Calculated properties

When an I atom (bonded to 2 Ni of the surface) of reacted TiI4 (split into I2Ti (on Ni and Si), I (on Si) and I (on Ni)) on pristine NiSi(010) in the Pnma setting with b as the smallest lattice parameter (coverage 0.89 per nm²) is calculated with PBEsol ΔSCF on r²SCAN+rVV10 geometries (remark: its lab check passed, but had no case like this; the thin slab distorts; the surface is metastable, as it has a lower form; other products may be lower), the E<sub>B</sub>(I 3d5/2) (E<sub>F</sub> = 0, calibrated to one experimental line) is 619.03 eV.
We ran PBEsol ΔSCF on r²SCAN+rVV10 geometries on an I atom (bonded to Zr of the surface) of intact adsorbed SiH2I2 on clean (-111)-oriented monoclinic ZrO<sub>2</sub> surface (coverage 0.75 per nm²) (remark: its lab check passed, but had no case like this; partly dissociated, with a bond stretched by over 18%; at best metastable, as a reacted form is lower) and found that its I 3d5/2 core-level binding energy (CLBE, from the surface's pre-adsorption vacuum level, aligned to one measured peak) is 624.26 eV.